Calculated properties

1. W_5 adsorbed on F-covered α-cristobalite SiO2(101) (4.9 F/nm²): r2SCAN+rVV10 (remark: this method missed its lab check; reactions weren't searched for, so a lower one may exist) energy of a form that breaks surface bonds, relative to the lowest intact form -1.89 eV
2. Ir_3 on NH-terminated TiN(111), NH filling every site of the next N layer: r2SCAN+rVV10 (remark: an idealized termination; this method missed its lab check; reactions weren't searched for, so a lower one may exist) energy of a form that breaks surface bonds, relative to the lowest intact form -1.89 eV